Calculated properties

crystal & space group & theory & average hole effective mass [m_e] \\
\hline
BeInF₅ & No. 2 & r2SCAN+rVV10, averaged at 300 K & 7.43 \\
SrBiO₂Cl & No. 63 & r2SCAN+rVV10, averaged at 300 K & 2.51 \\
InSnF3 & R-3 & r2SCAN, averaged at 300 K & 0.82 \\
Cd(BF₄)I & No. 5 & r2SCAN, averaged at 300 K & 7.97 \\
BiCdO₂Cl & No. 11 & r2SCAN+rVV10, averaged at 300 K & 2.69 \\
Tl₂TeCl₆ & No. 225 & r2SCAN+rVV10, averaged at 300 K & 2.85 \\
K₂HgCl₂F₂ & No. 139 & r2SCAN, averaged at 300 K & 2.61 \\
SrPb(BO₃)₂ & No. 148 & r2SCAN+rVV10, averaged at 300 K & 3.00 \\
KIF6 & R-3 & r2SCAN, averaged at 300 K & 6.76 \\
SrCd₂Br₆ & No. 162 & r2SCAN, averaged at 300 K & 3.08 \\
Y(TeO₃)F & No. 11 & r2SCAN+rVV10, averaged at 300 K & 2.05 \\
PbCu2SiS4 & Pmn21 & r2SCAN+rVV10, averaged at 300 K & 0.98 \\